First-principles data

(Li, Y) co-doped layered hexagonal ZnO with 16.7% Li and 16.7% Y on the cation sites, layers held flat, σ = 0, single SQS configuration, Zn$_{32}$Li$_{8}$Y$_{8}$O$_{48}$ | DFT-LDA (remark: not checked against measurements) | total energy relative to the wurtzite structure: 65.5 meV per formula unit
rock salt AlN with Ti on 2.08% of the cation sites and C on 2.08% of the anion sites, stress-free, one quasi-random Al47TiCN47 cell | r²SCAN (remark: the same calculation in r2SCAN+rVV10 missed its lab check) | total energy relative to the wurtzite structure: 333.4 meV per formula unit
(Sr, Ge) co-doped layered hexagonal GaN with 4.17% Sr and 4.17% Ge on the cation sites, layers held flat, σ = 0, single SQS configuration, Ga$_{44}$Sr$_{2}$Ge$_{2}$N$_{48}$ | DFT-LDA (remark: not checked against measurements) | total energy relative to the wurtzite structure: 469.1 meV per formula unit
rs-GaN with 16.7 cation% Be and 16.7 cation% Hf, σ = 0, single SQS configuration, Ga$_{32}$Be$_{8}$Hf$_{8}$N$_{48}$ | r2SCAN+rVV10 (remark: this method missed its lab check) | total energy relative to the wurtzite structure: 554.1 meV per formula unit
Fe-substituted GaN in the rocksalt structure (Fe cation-site fraction 4.17%), σ = 0, single SQS configuration, Ga$_{46}$Fe$_{2}$N$_{48}$ | DFT-LDA (remark: the same calculation in r2SCAN+rVV10 missed its lab check) | total energy relative to the wurtzite structure: 833.5 meV per formula unit
rs-GaN with 8.33 cation% Li and 16.7 cation% Si, σ = 0, single SQS configuration, Ga$_{36}$Si$_{8}$Li$_{4}$N$_{48}$ | GGA-PBEsol (remark: the same calculation in r2SCAN+rVV10 missed its lab check) | total energy relative to the wurtzite structure: 697.5 meV per formula unit
B3-type GaN with cation-site occupancies of 16.7% Be and 16.7% Ge, σ = 0, single SQS configuration, Ga$_{32}$Be$_{8}$Ge$_{8}$N$_{48}$ | r²SCAN (remark: not checked against measurements) | total energy relative to the wurtzite structure: -11.8 meV per formula unit
rock salt Al0.67Sc0.33N with Mg on 2.08% of the cation sites and Si on 2.08% of the cation sites, stress-free, one quasi-random Al30Sc16SiMgN48 cell | GGA-PBEsol (remark: the same calculation in r2SCAN+rVV10 missed its lab check) | total energy relative to the wurtzite structure: 32.7 meV per formula unit
B3-type ZnO with cation-site occupancies of 16.7% Li and 16.7% Sc, σ = 0, single SQS configuration, Zn$_{32}$Li$_{8}$Sc$_{8}$O$_{48}$ | DFT-LDA (remark: not checked against measurements) | total energy relative to the wurtzite structure: 18.3 meV per formula unit
(Be, Hf) co-doped layered hexagonal AlN with 12.5% Be and 12.5% Hf on the cation sites, layers held flat, σ = 0, single SQS configuration, Al$_{36}$Be$_{6}$Hf$_{6}$N$_{48}$ | GGA-PBEsol (remark: not checked against measurements) | total energy relative to the wurtzite structure: 135.4 meV per formula unit
vacancy-compensated Al-doped zinc-blende Zn$_{0.67}$Mg$_{0.33}$O (Al on 12.5% and vacancies on 6.25% of cation sites), σ = 0, single SQS configuration, Zn$_{23}$Mg$_{16}$Al$_{6}$O$_{48}$ | DFT-LDA (remark: not checked against measurements) | total energy relative to the wurtzite structure: 42.4 meV per formula unit
rock salt AlN with Sr on 4.17% of the cation sites and Hf on 4.17% of the cation sites, stress-free, one quasi-random Al44Sr2Hf2N48 cell | r2SCAN+rVV10 (remark: this method missed its lab check) | total energy relative to the wurtzite structure: 360.2 meV per formula unit
rs-AlN with 12.5 cation% Li and 12.5 cation% V, σ = 0, single SQS configuration, Al$_{36}$Li$_{6}$V$_{6}$N$_{48}$ | r2SCAN+rVV10 (remark: this method missed its lab check; a structure wasn't relaxed in its final electronic state; a structure has almost no gap, so the k-mesh may be too coarse; sensitive to the k-mesh or electronic state) | total energy relative to the wurtzite structure: 41.2 meV per formula unit
vacancy-compensated layered hexagonal GaN (buckling fixed at zero, 18.8 cation% Ca, 6.25% of N sites vacant), σ = 0, single SQS configuration, Ga$_{39}$Ca$_{9}$N$_{45}$ | DFT-LDA (remark: not checked against measurements) | total energy relative to the wurtzite structure: 280.6 meV per formula unit